Compound  System  Theory  Polycrystalline shear modulus in the Voigt-Reuss-Hill approximation [GPa]  E_Hill [GPa]  Elastic stiffness constant C11 [GPa]  Elastic stiffness constant C12 [GPa]  Elastic stiffness constant C13 [GPa]
hcp krypton  at 1.5 GPa  rVV10  6.05  15.94  23.35  12.01  8.41